{"compound": "Al2Se3", "space_group": "C2/m", "system": "no spin", "experimental value": "Al2Se3 (defect wurtzite, P63mc): density = 3.91 g/cm³; Al2Se3 (phase not stated): cohesive energy = 3.93 eV per atom (heats of formation)", "method": "r2SCAN+rVV10", "calculated density [g/cm³]": 3.65, "crystal binding energy relative to isolated atoms [eV/atom]": 4.07}
{"compound": "TbH3", "space_group": "Pm-3n", "method": "HSE", "remark": "4f levels left out", "computed minimum direct band gap [eV]": 0.35}
{"compound": "Mg₆Mo₂O₉", "space_group": "P-31m, #162", "method": "HSE", "E_form [eV/atom]": -2.44}
{"compound": "Bi₂As₂Se₃", "space_group": "R-3m, #166", "method": "r2SCAN+D4", "modulus of elasticity in shear [GPa]": 23, "elastic modulus [GPa]": 57}
{"compound": "barium aluminum sulfide (BaAl₂S₄)", "space_group": "I422, #97", "experimental value": "BaAl2S4 (cubic, Pa-3): band gap = 4.1 eV", "method": "HSE", "computed minimum direct band gap [eV]": 4.93}
{"compound": "VPd₂", "space_group": "C2/c, #15", "method": "r²SCAN", "bulk modulus B [GPa]": 174}
{"compound": "BiRuO₄", "space_group": "P-1, #2", "method": "HSE", "E_form [eV/atom]": -0.94}
{"compound": "wurtzite silver monobromide", "space_group": "P6₃mc, #186", "system": "(10-10)-oriented surface", "experimental value": "AgBr (Fm-3m): ionisation energy = 6 eV (photoemission threshold)", "method": "r²SCAN", "ionization potential (IP) [eV]": 6.49}
{"compound": "NbNSe", "space_group": "R-3m, #166", "method": "r2SCAN+rVV10", "V/N [Å³/atom]": 16.6}
{"compound": "SmCu₃Fe₄O₁₂", "space_group": "Im-3, #204", "method": "r2SCAN+U", "modulus of elasticity in shear [GPa]": 104, "elastic modulus [GPa]": 268}
{"compound": "calcite-type vanadium(III) borate", "system": "double counting: following, bands: r2scan, kelvin: 600", "method": "r2SCAN+DMFT at 600 K", "magnetic-ion share of the DMFT DOS at the gap edge where that share is smaller (0 if gapless or if a wide band sets the gap) [%]": 91}
{"compound": "CaTiC", "space_group": "P4/nmm, #129", "method": "r²SCAN", "V/N [Å³/atom]": 17.4}
{"compound": "Ni₂HfO₃(O₂)", "space_group": "Pnnm, #58", "method": "HSE", "total magnetic moment per atom [Bohr magnetons per atom]": 0.00}
{"compound": "Mn5Ga3Ge2", "space_group": "Cmcm", "method": "r²SCAN", "V/N [Å³/atom]": 15.3}
{"compound": "tin(II) oxide (SnO)", "space_group": "P2₁/c, #14", "experimental value": "SnO (P4/nmm): smallest direct gap = 2.5 eV, band gap = 0.7 eV (indirect, approximate)", "method": "HSE", "computed minimum direct band gap [eV]": 1.72, "computed energy gap including spin-orbit interaction [eV]": 1.72}
{"compound": "Bi₂PdHfO₆", "space_group": "P2₁/c, #14", "method": "r²SCAN", "calculated density [g/cm³]": 9.12, "formation energy with respect to competing phases [meV per atom]": 51, "crystal binding energy relative to isolated atoms [eV/atom]": 5.07}